Computed values

We ran rev-vdW-DF2 on WMo3S3Se5 [P3m1] (under biaxial strain of +1.6% in the (0001) plane) (remark: doubtful: the gap is so narrow that the bands may be inverted) and found that its electron effective mass is 0.74 electron masses.

We ran DFT-PBEsol on Ba2ZnTeO6 [Fm-3m] and found that its electron effective mass is 0.19 electron masses.

We ran DFT-PBE on HfGeSi4N8 [Pm] and found that its electron effective mass is 1.11 electron masses.

When GeZrO4 [P21/m] is calculated with DFT-PBE, the electron effective mass is 1.22 electron masses.

When CdPbO2 [P4/nmm] is calculated with DFT (LDA), the electron effective mass is 0.48 electron masses.

We ran GLLB-SC on Mg5ZnO6 [C2/m] and found that its electron effective mass is 0.41 electron masses.

We ran rSCAN on LaYAl2O6 [I-42m] and found that its electron effective mass is 0.63 electron masses.

When an ultrathin sheet of W2S3Se is calculated with GFN1-xTB (tight binding), the electron effective mass is 0.41 electron masses.

When HfSi5N8 [Pm] is calculated with GFN1-xTB (tight binding) (remark: doubtful), the electron effective mass is 6.49 electron masses.

When GaAl4As4P [R3m] is calculated with revPBE+D3(BJ), the electron effective mass is 0.15 electron masses.

When Al4PAs3 [P-4m2] is calculated with DFT-r2SCAN, the electron effective mass is 0.31 electron masses.

We ran rev-vdW-DF2 on PbGeS2 [Pmc21] (under uniaxial strain of -1.5% in the [100] direction) and found that its electron effective mass is 0.32 electron masses.

We ran DFT (LDA) on LiPO2H2 [C2/m] and found that its electron effective mass is 1.07 electron masses.

When Al6PAs2Sb3 [Pm] is calculated with DFT-PBE, the electron effective mass is 0.18 electron masses.

When Li2SnF6 [P-31m] is calculated with DFT-PBEsol, the electron effective mass is 0.79 electron masses.

We ran GFN1-xTB (tight binding) on MoSeS [C2/m] (under biaxial strain of +1% in the (100) plane) (remark: doubtful: it relaxed to a cell whose proportions differ from the given one's by over 8%) and found that its electron effective mass is 0.85 electron masses.